DFT (PBEsol) gives Ag2SiSe3 (Cc, No. 9) (pressurized to 3 GPa) a calculated density of 6.277 g/cm³, a mean NN distance of 2.359 Å, a minimum distance from Se to its nearest neighbors of 2.233 Å, a maximum first-shell bond length around selenium of 3.491 Å and a relative volume change of -11.15 %.
WC predicts that BaCo2H6 (barium cobalt hydride) (P6/mmm, No. 191) has a magnetic moment per atom of 0.26 μB per atom.